DFT results

Q: What does MS2 give for Bi1 Se3 Te1 in P2$_{1}$/m (under an applied pressure of 6 GPa)?
A: The mean density of states in a window of roughly ±0.2 eV centred on E$_{F}$ is 0.192 states/eV per atom.

Task: estimate the revTPSS result for nickeline (NiAs) in P63/mmc (+3% biaxial strain in the (10-10) plane, other dimensions held).
Answer: mean density of states in a window of roughly ±0.2 eV centred on E$_{F}$ 0.580 states/eV per atom, mean magnitude of the group velocity on the Fermi surface 5.475 10⁵ m/s, energy relative to the unstrained structure 23.06 meV atom⁻¹ and avg. in-plane stress (+ = tension) 8.395 GPa

Task: estimate the r²SCAN result for Co1 Ir1 La1 in Imma (under an applied pressure of 20 GPa).
Answer: mean density of states in a window of roughly ±0.2 eV centred on E$_{F}$ 0.754 states/eV per atom

Task: estimate the HSE06 result for Ag1 Ga3 Pd1 Rh1 Y3 in P$\bar{6}$ (+1.5% uniaxial deformation along [11$\bar{2}$0]).
Answer: mean density of states in a window of roughly ±0.2 eV centred on E$_{F}$ 0.620 states/eV per atom, energy relative to the unstrained structure 0.716 meV atom⁻¹ and uniaxial tensile stress (negative in compression) 0.925 GPa

Task: estimate the PBEsol result for ScHfZr2N4 in P2/m.
Answer: mean density of states in a window of roughly ±0.2 eV centred on E$_{F}$ 0.271 states/eV per atom, Hill-averaged shear modulus G$_{H}$ 171.4 GPa, Young's modulus E in the Hill approximation 421.2 GPa, ν$_{VRH}$ 0.229, v$_{L}$ (polycrystal) 7.650 km/s and shear sound speed (polycrystalline) 4.536 km/s

Task: estimate the MS-B86bl result for Fe1 Hf3 Rh2 in P4/mmm (-1.2% equibiaxial strain in (001)).
Answer: mean density of states in a window of roughly ±0.2 eV centred on E$_{F}$ 0.729 states/eV per atom, spin polarisation near the Fermi level 18.16 % and highest spin moment of any atom 1.324 μ_B

Q: What does PBEsol give for Fe4 Ir1 Ti1 in F$\bar{4}$3m (noncoplanar tetrahedral spin state)?
A: The mean density of states in a window of roughly ±0.2 eV centred on E$_{F}$ is 1.498 states/eV per atom, the highest spin moment of any atom is 1.391 μ_B and the energy difference E − E(ferromagnetic start) is 98.33 meV per Fe atom.

Task: estimate the r²SCAN result for HfTa2Ge2 in P4/mbm.
Answer: mean density of states in a window of roughly ±0.2 eV centred on E$_{F}$ 0.226 states/eV per atom

Q: What does PBEsol give for Mn3As in Pm-3n?
A: The mean density of states in a window of roughly ±0.2 eV centred on E$_{F}$ is 1.507 states/eV per atom, the spin polarisation near the Fermi level is 48.35 %, the Hill-averaged shear modulus G$_{H}$ is 51.02 GPa, the Young's modulus E in the Hill approximation is 141.5 GPa, the single-crystal elastic constant C11 is 255.1 GPa and the single-crystal elastic constant C12 is 185.5 GPa.

Task: estimate the BLYP result for Cr1 Mo2 N4 Ru1 in P$\bar{3}$m1.
Answer: mean density of states in a window of roughly ±0.2 eV centred on E$_{F}$ 0.797 states/eV per atom

Task: estimate the HSE06 result for Co3 Ga2 Ni3 in Pmmm (+1.2% equibiaxial strain in (001)) (remark: doubtful: it relaxed to a cell whose proportions differ from the given one's by over 8%).
Answer: mean density of states in a window of roughly ±0.2 eV centred on E$_{F}$ 0.274 states/eV per atom, spin polarisation near the Fermi level -0.26 %, highest spin moment of any atom 2.254 μ_B and avg. in-plane stress (+ = tension) 2.320 GPa

Q: What does optB88-vdW give for TiRe2S4Se2 in P3m1 (at 4 GPa)?
A: The mean density of states in a window of roughly ±0.2 eV centred on E$_{F}$ is 0.673 states/eV per atom.

Task: estimate the PBEsol result for Pd3 Sb4 Sr2 in P$\bar{4}$m2 (lattice fixed to that of Sr$_{2}$Ni$_{3}$Sb$_{4}$).
Answer: mean density of states in a window of roughly ±0.2 eV centred on E$_{F}$ 0.337 states/eV per atom

Q: What does PBEsol give for C5 Cr1 Mo2 W2 in Amm2 ((001) in-plane biaxial strain of -4.5%, no out-of-plane cell relaxation)?
A: The mean density of states in a window of roughly ±0.2 eV centred on E$_{F}$ is 0.191 states/eV per atom, the energy relative to the unstrained structure is 136.6 meV atom⁻¹ and the avg. in-plane stress (+ = tension) is -54.52 GPa.

Q: What does PBEsol give for Ga1 Sc3 in Immm?
A: The mean density of states in a window of roughly ±0.2 eV centred on E$_{F}$ is 0.887 states/eV per atom, the mean magnitude of the group velocity on the Fermi surface is 2.694 10⁵ m/s and the relative energy vs. the P63/mmc polymorph is -1.16 meV atom⁻¹.

Task: estimate the HSE06 result for La4 N5 Zr1 in I4/m.
Answer: mean density of states in a window of roughly ±0.2 eV centred on E$_{F}$ 0.159 states/eV per atom